Simulation summary

PBEsol run on CoFe (P21/m) finished: E_form = 0.0 eV atom⁻¹
LDA run on orthorhombic Ag2AuIn2 (Aea2, no. 41) finished: computed band gap E_g = 0.0 eV
SevenNet-0 (machine-learned potential) run on tetragonal Mn6N2PdRu (P4/mmm, no. 123) finished: E_form = -0.2 eV atom⁻¹
PBE+D3(BJ) run on MoSSe (P3m1), +1.5% biaxial strain in the (0001) plane finished: volume per atom = 19 Å^3/atom